Calculated properties

FeWS2Se2 (C2/m) by PBEsol+SOC -> density of states N(E) averaged over approximately EF ± 0.2 eV 0.603 states/eV per atom, maximum local spin moment 2.245 μB, maximum on-site orbital magnetic moment (absolute value) 0.061 μB